First-principles data

tetragonal Nb₅Ir₄Pd (space group P4/mmm, #123) was studied in hybrid DFT (HSE06) (remark: doubtful: it includes the strain energy of another functional's geometry), where its E_form equals -0.61 eV atom⁻¹.
Within hybrid DFT (HSE06), tetragonal Sc₅SiS₄ (space group I4/m, #87) (remark: doubtful: it includes the strain energy of another functional's geometry) is found to have an E_form of -1.83 eV atom⁻¹.
trigonal AuAg₄In (space group P3m1, #156) was studied in PET-OMat-S (machine-learned potential), where its E_form equals 0.01 eV atom⁻¹.
NbVO4 (space group Pmc21) was studied in hybrid DFT (HSE06) (remark: doubtful: it includes the strain energy of another functional's geometry), where its E_form equals -2.71 eV atom⁻¹.